At the rev-vdW-DF2 level, the reaction RhO(hfac)* → Rh(hfac)* + O* on Rh(100) (hfac: hexafluoroacetylacetonate) shows a Rh-O bond length in the transition state (breaking bond) of 2.53 Å, an imaginary frequency of the transition state (magnitude, rigid slab) of 181 cm^-1, a net Bader charge on the adsorbate in the activated complex of -1.59 e and a ΔE$_{ZPE}$‡ for the forward reaction of -0.04 eV.